Calculated properties

When ordered Mg$_{0.75}$Hg$_{0.25}$Se (Cmmm) is calculated with SevenNet-0 (machine-learned potential), the enthalpy of formation is -0.89 eV atom⁻¹.
We ran PBEsol on PbZn3Se4 (P-43m) and found that its enthalpy of formation is -0.47 eV atom⁻¹.
When Cd3 Se1 Sn1 Te3 (P4/mmm) is calculated with r²SCAN, the enthalpy of formation is -0.41 eV atom⁻¹.
When TaRhAuMn (I-4m2) is calculated with HSE06, the enthalpy of formation is -0.33 eV atom⁻¹.